Simulation summary

We ran HSE06 on r2SCAN geometries on a Ga atom (bonded to 4 O; 2.65 Å from the defect) at an O vacancy (charge +2; the missing O was bonded to 2 Ga and 1 Zn; nearest metals Zn at 1.9 Å, Ga at 2.1 Å, Ga at 2.7 Å, In at 3.6 Å and Ga at 3.8 Å) in InGaZnO$_{4}$ (amorphous) (remark: such values missed their lab check; a learned potential made the glass; includes a lasting rearrangement of the glass) and found that its quadrupole coupling C_Q of ⁷¹Ga is 26.0 MHz.